Calculated properties

AlTiN2 (I41/amd, no. 141), hydrogen interstitial defect (H_i), another low site, H next to 1 N, 1.00 Å from the nearest ideal N site; r2SCAN meta-GGA; shortest hydrogen-nitrogen distance 1.05 angstrom